DFT results

| compound | symmetry | method | remark | energy relative to the Pca21 phase [meV/atom] |
|---|---|---|---|---|
| baddeleyite-type HfO₂ | - | PBE | doubtful: it includes the strain energy of another functional's geometry | -26.92 |
| ZrSe2 | P21/c | GFN1-xTB (tight binding) | - | -1.36 |
| cubic ZrO₂ | No. 225 | PW91 | doubtful: it includes the strain energy of another functional's geometry | 44.30 |